Formula  System  Theory  Remark  EB(Si 2p3/2) (adsorbate-free surface E_vac = 0, calibrated to one experimental line) [eV]  Silicon 2p3/2 core-electron binding energy shift (ΔCEBE) from the same level in the substrate [eV]
clean Si(100)-p(2×2) with buckled dimers  surface Si atom (bonded to 3 Si, and to N of the adsorbate; 0.4 Å below the adsorbate-free surface's top heavy atom) beside reacted SiH2(NHtBu)2 (split into C8H21N2Si (on Si) and H (on Si)), coverage 0.42 × 10¹⁴ cm⁻²  PBEsol ΔSCF on r2SCAN+rVV10 geometries  its lab check passed, but had no case like this; other products may be lower  105.01  0.67